{"compound": "ZnGeO3", "space_group": "Pnma", "system": "Fe substituting for Zn, 1 in 8", "method": "GGA-PBEsol", "total magnetization of the cell [Bohr magnetons]": 4.074, "maximum site-projected spin moment [Bohr magnetons]": 3.466}
{"compound": "BeAs2", "space_group": "#14", "system": "neutral missing As atom (v_As) (site 3 of 4), supercell size: 48 atoms", "method": "LDA", "remark": "doubtful: the moment doesn't fit the electron count, so bands are partly filled on this k-mesh", "total magnetization of the cell [Bohr magnetons]": 0.687, "maximum site-projected spin moment [Bohr magnetons]": 0.146}